Calculated properties

Q: What does PBEsol give for GeCu3 [P6_3/mmc]?
A: The density of states within about 0.2 eV of the Fermi level is 0.279 states/eV per atom.

Q: What does r²SCAN give for Al5Sn [Cmmm]?
A: The density of states within about 0.2 eV of the Fermi level is 0.382 states/eV per atom.

Q: What does BEEF-vdW give for NbWSe4 [P2/m]?
A: The density of states within about 0.2 eV of the Fermi level is 0.489 states/eV per atom.

Q: What does WC give for BaNi2Cd [R-3m]?
A: The density of states within about 0.2 eV of the Fermi level is 0.674 states/eV per atom and the mean Fermi velocity is 4.463 10⁵ m/s.

Task: estimate the PBEsol result for Ge5Sn [Imm2].
Answer: density of states within about 0.2 eV of the Fermi level 0.037 states/eV per atom

Q: What does LDA (VWN) give for Pd3GeSi2 [P4/mmm]?
A: The density of states within about 0.2 eV of the Fermi level is 0.397 states/eV per atom.

Task: estimate the LDA (VWN) result for MoPt [Pmma].
Answer: density of states within about 0.2 eV of the Fermi level 0.752 states/eV per atom and mean Fermi velocity 3.667 10⁵ m/s

Task: estimate the rev-vdW-DF2 result for BaCuGe3 [I4mm].
Answer: density of states within about 0.2 eV of the Fermi level 0.260 states/eV per atom, shear modulus (Hill average) 29.04 GPa, Young's modulus (Hill average) 74.35 GPa, elastic constant C11 81.79 GPa, elastic constant C12 55.53 GPa and elastic constant C13 34.42 GPa

Task: estimate the HSE06 result for Pb4GeSn3 [Cmm2] (+1.2% axial strain in the [001] direction).
Answer: density of states within about 0.2 eV of the Fermi level 0.123 states/eV per atom, energy relative to the unstrained cell 0.589 meV/atom and uniaxial stress, positive in tension 0.413 GPa

Task: estimate the r²SCAN result for Nb3In [Pm-3n] (pressurized to 3 GPa).
Answer: density of states within about 0.2 eV of the Fermi level 1.450 states/eV per atom

Q: What does HSE12 give for GePb8C [R3m]?
A: The density of states within about 0.2 eV of the Fermi level is 0.246 states/eV per atom.

Q: What does HLE17 give for Ba2Mn2FeCoP4 [C222]?
A: The density of states within about 0.2 eV of the Fermi level is 0.702 states/eV per atom.

Task: estimate the r2SCAN+D3(BJ) result for Hf2TaSe4Te2 [P3m1] (-1% uniaxial strain along [1-100]).
Answer: density of states within about 0.2 eV of the Fermi level 0.350 states/eV per atom, energy relative to the unstrained cell 0.785 meV/atom and uniaxial stress, positive in tension -0.991 GPa

Q: What does MS1 give for Al4N3P [P3m1] (lattice parameters set to Ga4N3P values)?
A: The density of states within about 0.2 eV of the Fermi level is 0.037 states/eV per atom.

Task: estimate the WC result for CaCo2Ge2 [I4/mmm].
Answer: density of states within about 0.2 eV of the Fermi level 0.442 states/eV per atom

Q: What does WC+SOC give for MoRh2Al [P4/mmm]?
A: The density of states within about 0.2 eV of the Fermi level is 0.394 states/eV per atom and the mean Fermi velocity is 5.052 10⁵ m/s.

Task: estimate the revTPSS result for TiMo3 [Fm-3m].
Answer: density of states within about 0.2 eV of the Fermi level 0.803 states/eV per atom and mean Fermi velocity 5.564 10⁵ m/s

Task: estimate the LDA result for Nb4InGa [C2/m].
Answer: density of states within about 0.2 eV of the Fermi level 0.965 states/eV per atom

Task: estimate the SCAN result for Na3Pd [I4/mmm].
Answer: density of states within about 0.2 eV of the Fermi level 0.369 states/eV per atom and mean Fermi velocity 6.360 10⁵ m/s

Q: What does rVV10 give for NbWSSe3 [P3m1] (+1.6% biaxial strain in the (0001) plane)?
A: The density of states within about 0.2 eV of the Fermi level is 0.582 states/eV per atom, the energy relative to the unstrained cell is 6.693 meV/atom and the mean in-plane stress, positive in tension is 3.046 GPa.

Task: estimate the HISS result for Co3Si [P6_3/mmc] (under biaxial strain of +1% in the (10-10) plane).
Answer: density of states within about 0.2 eV of the Fermi level 0.440 states/eV per atom, energy relative to the unstrained cell 3.522 meV/atom and mean in-plane stress, positive in tension 5.732 GPa

Task: estimate the LDA result for Ni5CuAl4 [P4/mmm].
Answer: density of states within about 0.2 eV of the Fermi level 0.453 states/eV per atom

Task: estimate the LDA result for LaPt5Al2 [I4/mmm].
Answer: density of states within about 0.2 eV of the Fermi level 0.280 states/eV per atom

Q: What does vdW-DF3-opt2 give for ZrAgIn [P6_3/mmc]?
A: The density of states within about 0.2 eV of the Fermi level is 0.742 states/eV per atom.

Q: What does SOGGA give for Ca2IrZn6 [P-3m1] (remark: doubtful)?
A: The density of states within about 0.2 eV of the Fermi level is 0.328 states/eV per atom.

Q: What does vdW-DF3-opt1 give for LaRuGe [P4/nmm]?
A: The density of states within about 0.2 eV of the Fermi level is 0.763 states/eV per atom.

Task: estimate the r²SCAN result for MgZr2Ta [Cmmm].
Answer: density of states within about 0.2 eV of the Fermi level 0.874 states/eV per atom, mean Fermi velocity 2.967 10⁵ m/s, Drude plasma energy (mean over directions) 4.014 eV and resistivity times mean free path, ρλ (mean over directions) 14.09 10⁻¹⁶ Ω m²

Q: What does rev-vdW-DF2 give for fluorite-type platinum dialuminide [Fm-3m]?
A: The density of states within about 0.2 eV of the Fermi level is 0.402 states/eV per atom and the mean Fermi velocity is 9.799 10⁵ m/s.

Q: What does HISS give for TaMoSi2As2 [P4mm]?
A: The density of states within about 0.2 eV of the Fermi level is 0.200 states/eV per atom.

Q: What does OFR2 give for tantalum disulfide [R-3m] (under biaxial strain of -1.6% in the (0001) plane)?
A: The density of states within about 0.2 eV of the Fermi level is 0.478 states/eV per atom and the mean Fermi velocity is 5.379 10⁵ m/s.

Task: estimate the WC result for TaNb2TiC4 [P3m1] (remark: doubtful).
Answer: density of states within about 0.2 eV of the Fermi level 0.477 states/eV per atom

Task: estimate the HISS result for CuNi4AlP [P4/mmm] (lattice parameters set to PdNi4AlP values).
Answer: density of states within about 0.2 eV of the Fermi level 0.295 states/eV per atom